monoclinic TaNbAsP (Pc, no. 7), (010) in-plane biaxial strain of +1.5% by SOGGA (remark: without LO-TO splitting) → highest zone-center phonon 373 cm-1
tetragonal KNa2AsO4 (I-42m, no. 121) by PBEsol (remark: without LO-TO splitting) → highest zone-center phonon 775 cm-1
rhombohedral Mg2CdHg4S7 (R3m, no. 160) by r2SCAN (remark: without LO-TO splitting) → highest zone-center phonon 381 cm-1
LuCo2Ge2 (I4/mmm) by HSE06 (remark: without LO-TO splitting) → highest zone-center phonon 326 cm-1
tetragonal YZr3 (P4/mmm, no. 123) by HSE06 (remark: without LO-TO splitting) → highest zone-center phonon 182 cm-1
rhombohedral Pb3Sn2S4Se (R3m, no. 160) by PBEsol (remark: without LO-TO splitting) → highest zone-center phonon 231 cm-1
BePb4SSe4 (R3m) by PET-OMat-S (machine-learned potential) (remark: without LO-TO splitting) → highest zone-center phonon 350 cm-1
monoclinic Al2S2Se (Cc, no. 9) by HISS+SOC (remark: without LO-TO splitting) → highest zone-center phonon 518 cm-1
cubic AgCoP (F-43m, no. 216) by PBEsol (remark: without LO-TO splitting) → highest zone-center phonon 304 cm-1
trigonal BaLu2O3 (P-3m1, no. 164) by PBEsol (remark: without LO-TO splitting) → highest zone-center phonon 403 cm-1
cubic Cs2KRhCl6 (Fm-3m, no. 225) by PET-MAD-S 1.6 (machine-learned potential) (remark: without LO-TO splitting) → highest zone-center phonon 316 cm-1
SnCuGe (F-43m) by LDA (remark: without LO-TO splitting) → highest zone-center phonon 157 cm-1
tetragonal Sc8Zr2ZnHg (I4/mmm, no. 139), -2% strain applied along the [110] axis by r2SCAN (remark: without LO-TO splitting) → highest zone-center phonon 231 cm-1
tetragonal Na2TlSbSe4 (I-42m, no. 121) by PET-OMat-S (machine-learned potential) (remark: without LO-TO splitting) → highest zone-center phonon 240 cm-1
cubic VW (Fd-3m, no. 227), (111) in-plane biaxial strain of +1.5% by PBEsol (remark: without LO-TO splitting) → highest zone-center phonon 288 cm-1
W2RhCu (I4/mmm) by PBEsol (remark: without LO-TO splitting) → highest zone-center phonon 222 cm-1